First-principles data

Q: What does r2SCAN+rVV10 shifted to the HSE06 gap give for C10H20CdN10O10 (#2)?
A: The static refractive index n(0) is 1.69, the ion-clamped dielectric constant is 2.87, the refractive index n (λ = 589 nm) is 1.73, the double refraction at long wavelengths is 0.331, the birefringence at a wavelength of 589 nm is 0.375 and the Abbe number is 26.

Task: estimate the r2SCAN+U shifted to the HSE06 gap result for Cs2FeF5 (#123).
Answer: static refractive index n(0) 1.48, ion-clamped dielectric constant 2.18, refractive index n (λ = 589 nm) 1.49, double refraction at long wavelengths 0.006, birefringence at a wavelength of 589 nm 0.007 and Abbe number 56

Task: estimate the r2SCAN shifted to the HSE06 gap result for NaBiB2O5 (#5).
Answer: static refractive index n(0) 1.77, ion-clamped dielectric constant 3.14, refractive index n (λ = 589 nm) 1.81, double refraction at long wavelengths 0.107, birefringence at a wavelength of 589 nm 0.118 and Abbe number 34

Task: estimate the r2SCAN+U shifted to the HSE06 gap result for K2ZnNiF6 (#225).
Answer: static refractive index n(0) 1.49, ion-clamped dielectric constant 2.22, refractive index n (λ = 589 nm) 1.50, Abbe number 84, photon energy at which the direct absorption coefficient reaches 1 μm⁻¹ 6.55 eV and calculated absorption threshold measured from the band-gap energy 0.49 eV

Q: What does r2SCAN+rVV10 shifted to the HSE06 gap give for KGaPaBr6 (#163)?
A: The static refractive index n(0) is 1.78, the ion-clamped dielectric constant is 3.17, the refractive index n (λ = 589 nm) is 1.81, the double refraction at long wavelengths is 0.052, the birefringence at a wavelength of 589 nm is 0.058 and the Abbe number is 32.

Task: estimate the r2SCAN+rVV10 shifted to the HSE06 gap result for C8H10O3 (#4).
Answer: static refractive index n(0) 1.77, ion-clamped dielectric constant 3.13, refractive index n (λ = 589 nm) 1.84, double refraction at long wavelengths 0.524, birefringence at a wavelength of 589 nm 0.651 and photon energy at which the direct absorption coefficient reaches 1 μm⁻¹ 3.93 eV

Task: estimate the r2SCAN+rVV10 shifted to the HSE06 gap result for SrUO2(TeO3)2 (#12).
Answer: static refractive index n(0) 1.95, ion-clamped dielectric constant 3.80, refractive index n (λ = 589 nm) 1.99, double refraction at long wavelengths 0.174, birefringence at a wavelength of 589 nm 0.180 and Abbe number 32

Task: estimate the r2SCAN shifted to the HSE06 gap result for K3Li2RuF9 (#164).
Answer: static refractive index n(0) 1.52, ion-clamped dielectric constant 2.32, refractive index n (λ = 589 nm) 1.55, double refraction at long wavelengths 0.000, birefringence at a wavelength of 589 nm 0.015 and photon energy at which the direct absorption coefficient reaches 1 μm⁻¹ 2.47 eV